First-principles data

Be on In's site in bixbyite In2O3 in Ia-3 (charge +1, spin 1, on the In site with 6 O at a mean 2.19 Å, about C1 symmetry, nucleus: In with 6 O at 2.11 to 2.20 Å, 2.17 Å from the atom with the most spin) was studied in PBEsol on HSE06 geometries (remark: a lower, rearranged state exists; the isotropic part lacks core polarization), where its isotropic ¹¹⁵In hyperfine coupling a equals -67.8 MHz and its axial ¹¹⁵In hyperfine coupling b (A∥ = a + 2b) equals -1.39 MHz.